Calculated properties

PbCo2(HPO3)3 (R3m) / r²SCAN+U / heat of formation -1.71 eV/atom
NaCaSb (F-43m) / r²SCAN+rVV10 / net magnetic moment μ 0.00 μB/atom
rubidium tetrafluoroaluminate (P-62m) / the RPA on formation and cohesion (on PBEsol's orbitals) / formation energy from exact exchange plus RPA correlation (EXX+RPA) -3.55 eV/atom / cohesive energy E_coh from ACFDT-RPA 4.61 eV/atom
(C2H5N2S2)(SCN) (P1) / r²SCAN+D4 / net magnetic moment μ 0.00 μB/atom